{"formula": "Na2AgAuTe2 (sodium silver gold telluride)", "sg": "No. 59", "xc": "GGA-PBEsol", "theoretical electronic band gap [eV]": 0.00}
{"formula": "Fe-Pd-Pt-Ni compound FePd2PtNi4", "sg": "No. 47", "case": "cell parameters taken from FeCo2PtNi4", "xc": "BLYP", "theoretical electronic band gap [eV]": 0.00}
{"formula": "Ga4AlP2As3", "sg": "Imm2", "xc": "Hartree-Fock", "theoretical electronic band gap [eV]": 7.45}
{"formula": "Ce-Ir-Ga compound CeIrGa3", "sg": "No. 107", "xc": "HSE", "theoretical electronic band gap [eV]": 0.00}